Simulation summary

At the HISS level, trigonal PtCu$_{5}$Al$_{4}$ in P3m1, #156 shows a theoretical band gap of 0.00 eV.
According to LDA, rhombohedral SrGe$_{2}$P$_{2}$ in R$\bar{3}$m, #166 (remark: doubtful: it includes the strain energy of another functional's geometry) has a formation energy of -0.47 eV per atom.